- (21-30) 180° domain wall in wurtzite CuI, an IDB* with a kink every 2½ cells, whose step moves those kinks, at +3% biaxial strain across the polar axis: r2SCAN+rVV10 mean bond length of Cu (inside a domain) 2.623 Å, mean bond length of Cu (at the wall) 2.637 Å, mean bond length of Cu (at the moving wall's transition state) 2.629 Å